Compound, Symmetry, Case, Theory, Result
calcium copper oxide (CaCu2O2), #141, (001) plane strained biaxially by +1%, PET-OMat-S+D3(BJ) (machine-learned potential), strain energy 0.808 meV atom⁻¹; average in-plane stress (tensile positive) 0.986 GPa
lead tin oxide (PbSnO2), -, "2D slab, +0.75% uniaxial strain along the shortest lattice vector", PBEsol, "strain energy -0.021 meV atom⁻¹; σ2D (uniaxial, tensile positive) -0.014 N/m"
Cd2Pb3S4Se, #160, -, MACE-MPA-0 (machine-learned potential), E_form -0.52 eV/atom
ordered PtPdGe0.5Si1.5, #6, (001) plane strained biaxially by +0.5%, vdW-DF, average DOS within approximately ±0.2 eV of the Fermi level 0.278 states/eV per atom